DFT results

We ran r2SCAN+rVV10 on a surface Ir atom (bonded to 9 Ir, and to O of the adsorbate; 0.1 Å above the adsorbate-free surface's top heavy atom) beside reacted MoOCl4 (split into Cl3MoO (on Ir) and Cl (on Ir)) on clean Ir(111) (adsorbate coverage of 0.98 per nm²) (remark: other products may be lower) and found that its minimum Ir–Ir bond length is 2.63 angstrom, its upper end of the Ir–Ir bond-length range is 2.86 angstrom and its bond length between surface Ir and adsorbate O is 2.05 angstrom.